β-strontium orthosilicate [P2$_{1}$/c, No. 14] by r²SCAN → calculated E$_{gap}$ 5.4 eV
Ge$_{4}$SeTe$_{3}$ [P2/c, No. 13] by HSE06 → calculated E$_{gap}$ 0.6 eV